When Al<sub>2</sub>MgSr<sub>2</sub> (Immm) is calculated with DFT (r2SCAN), the magnitude of e²qQ/h at the Mg site is 9.03 MHz, the maximum magnesium nuclear quadrupole resonance (NQR) frequency is 2.70 MHz, the V<sub>zz</sub>(Al) is 1.16 ×10²¹ V/m², the Al quadrupolar asymmetry parameter η<sub>Q</sub> is 0.87, the magnitude of e²qQ/h at the Al site is 4.10 MHz and the maximum aluminum nuclear quadrupole resonance (NQR) frequency is 1.11 MHz.
When Al<sub>2</sub>Ir<sub>2</sub>Mn<sub>3</sub>Ti (P-4m2) is calculated with DFT (r2SCAN), the magnitude of e²qQ/h at the Ir site is 154 MHz and the maximum iridium nuclear quadrupole resonance (NQR) frequency is 77.0 MHz.
When CoIrAl2 (P4/mmm) is calculated with DFT (r2SCAN), the magnitude of e²qQ/h at the Ir site is 37.7 MHz and the maximum iridium nuclear quadrupole resonance (NQR) frequency is 18.8 MHz.
When ScHf2Pt9 (P4/mmm) is calculated with DFT (r2SCAN), the magnitude of e²qQ/h at the Hf site is 66.0 MHz and the maximum hafnium nuclear quadrupole resonance (NQR) frequency is 14.1 MHz.
We ran DFT (r2SCAN) on EuIr3Ge7 (R-3c) and found that its magnitude of e²qQ/h at the Ir site is 165 MHz and its maximum iridium nuclear quadrupole resonance (NQR) frequency is 89.3 MHz.
When Sr4PdAu (C2/c) is calculated with r2SCAN+rVV10, the magnitude of e²qQ/h at the Au site is 79.4 MHz and the maximum gold nuclear quadrupole resonance (NQR) frequency is 39.7 MHz.
We ran DFT (r2SCAN) on As<sub>3</sub>AuIr<sub>4</sub>La<sub>2</sub> (P-4m2) and found that its magnitude of e²qQ/h at the Au site is 7.86 MHz and its maximum gold nuclear quadrupole resonance (NQR) frequency is 3.93 MHz.
When AuBi<sub>3</sub>Ni (P2<sub>1</sub>/m) is calculated with r2SCAN+rVV10, the magnitude of e²qQ/h at the Au site is 139 MHz and the maximum gold nuclear quadrupole resonance (NQR) frequency is 69.4 MHz.
We ran DFT (r2SCAN) on IrNi<sub>9</sub>Ta<sub>2</sub> (P-1) and found that its magnitude of e²qQ/h at the Ir site is 261 MHz and its maximum iridium nuclear quadrupole resonance (NQR) frequency is 132 MHz.
We ran DFT (r2SCAN) on GdGeIr (Pnma) and found that its magnitude of e²qQ/h at the Ir site is 263 MHz and its maximum iridium nuclear quadrupole resonance (NQR) frequency is 145 MHz.
When HgI<sub>6</sub>La<sub>2</sub> (P-31m) is calculated with r2SCAN+rVV10, the magnitude of e²qQ/h at the Hg site is 2.78 MHz and the maximum mercury nuclear quadrupole resonance (NQR) frequency is 1.39 MHz.
We ran DFT (r2SCAN) on La2Ru3IrGe4 (P-4m2) and found that its magnitude of e²qQ/h at the Ir site is 116 MHz and its maximum iridium nuclear quadrupole resonance (NQR) frequency is 58.2 MHz.